Calculated properties

## WMoN2 (space group P3m1)
PET-OMAD-S (machine-learned potential) results
polycrystalline shear modulus in the Voigt-Reuss-Hill approximation: 188.8 GPa
isotropic Young's modulus in the Voigt–Reuss–Hill (VRH) scheme: 481.6 GPa
stiffness matrix element C11: 563.2 GPa
stiffness matrix element C12: 233.7 GPa
stiffness matrix element C13: 241.4 GPa
stiffness matrix element C33: 666.7 GPa

## Mn2NiAuSb2 (space group R3m)
PET-OMat-S (machine-learned potential) results
polycrystalline shear modulus in the Voigt-Reuss-Hill approximation: 28.65 GPa
isotropic Young's modulus in the Voigt–Reuss–Hill (VRH) scheme: 77.59 GPa
stiffness matrix element C11: 125.1 GPa
stiffness matrix element C12: 69.07 GPa
stiffness matrix element C13: 67.17 GPa
stiffness matrix element C33: 141.8 GPa

## Sc3Ga2N5 (space group C2/m)
PET-OMAD-S+D3(BJ) (machine-learned potential) results
polycrystalline shear modulus in the Voigt-Reuss-Hill approximation: 139.4 GPa
isotropic Young's modulus in the Voigt–Reuss–Hill (VRH) scheme: 345.1 GPa

## FeNi5 (space group P-3m1)
PET-OMat-S (machine-learned potential) results
polycrystalline shear modulus in the Voigt-Reuss-Hill approximation: 88.88 GPa
isotropic Young's modulus in the Voigt–Reuss–Hill (VRH) scheme: 228.1 GPa
stiffness matrix element C11: 315.9 GPa
stiffness matrix element C12: 122.7 GPa
stiffness matrix element C13: 86.40 GPa
stiffness matrix element C33: 353.4 GPa

## TiTaCo6 (space group P4/mmm)
PET-OMat-S (machine-learned potential) results
polycrystalline shear modulus in the Voigt-Reuss-Hill approximation: 105.9 GPa
isotropic Young's modulus in the Voigt–Reuss–Hill (VRH) scheme: 271.9 GPa
stiffness matrix element C11: 287.2 GPa
stiffness matrix element C12: 171.6 GPa
stiffness matrix element C13: 170.0 GPa
stiffness matrix element C33: 286.4 GPa

## GaAlN2O8 (space group C2)
SevenNet-0 (machine-learned potential) results
polycrystalline shear modulus in the Voigt-Reuss-Hill approximation: 22.39 GPa
isotropic Young's modulus in the Voigt–Reuss–Hill (VRH) scheme: 55.80 GPa

## TaNbSb2 (space group Imm2)
DFT (r2SCAN) results
polycrystalline shear modulus in the Voigt-Reuss-Hill approximation: 53.13 GPa
isotropic Young's modulus in the Voigt–Reuss–Hill (VRH) scheme: 141.3 GPa
Poisson's ratio (Voigt–Reuss–Hill average): 0.330
polycrystalline P-wave velocity: 4.546 km/s
isotropic aggregate V_S: 2.290 km/s
elastic Debye temperature θ_D: 276.2 K

## In4P3Sb (space group Amm2)
DFT (r2SCAN) results
polycrystalline shear modulus in the Voigt-Reuss-Hill approximation: 30.01 GPa
isotropic Young's modulus in the Voigt–Reuss–Hill (VRH) scheme: 77.12 GPa
Poisson's ratio (Voigt–Reuss–Hill average): 0.285
H_V (empirical estimate): 4.531 GPa
polycrystalline P-wave velocity: 4.468 km/s
isotropic aggregate V_S: 2.450 km/s